First-principles data

Within PBE0-D3(BJ), the gas-phase reaction Ba(OMe)2 → Ba(OMe) + OMe is found to have a reactant Ba-O distance to the leaving group of 2.253 Å, a total Wiberg-Mayer bond order to the dissociating ligand of 0.32, an inverse compliance constant of the breaking bond of 176 N/m, a Bader charge of the leaving ligand in the reactant of -0.79 e and an electronic dissociation energy to frozen fragments of 380 kJ mol⁻¹.